Computed values

rhombohedral MoS$_{2}$ (0001) covered by orthorhombic SrCaSi (001)
functional: r²SCAN+rVV10 with HSE06 band edges
barrier height for holes going from SrCaSi to MoS$_{2}$: 0.82 eV
barrier height for electrons going from MoS$_{2}$ to SrCaSi: 0.25 eV

cubic Ge (110) covered by cubic SiGe (110)
functional: r²SCAN+rVV10 with HSE06 band edges
remark: not checked against measurements
barrier height for holes going from SiGe to Ge: -0.45 eV
barrier height for electrons going from Ge to SiGe: -0.12 eV

tetragonal AlInP$_{2}$ (112) [zincblende (110)] covered by cubic Si (110), coincidence cell 2
functional: r²SCAN+rVV10 with dielectric-dependent hybrid r²SCAN band edges
remark: not checked against measurements
barrier height for holes going from Si to AlInP$_{2}$: 0.52 eV
barrier height for electrons going from AlInP$_{2}$ to Si: -0.74 eV

cubic GaAs (100) covered by chalcopyrite MgGeAs$_{2}$ (100), coincidence cell 2
functional: r²SCAN+rVV10 with HSE06 band edges
remark: not checked against measurements
barrier height for holes going from MgGeAs$_{2}$ to GaAs: -0.34 eV
barrier height for electrons going from GaAs to MgGeAs$_{2}$: -0.13 eV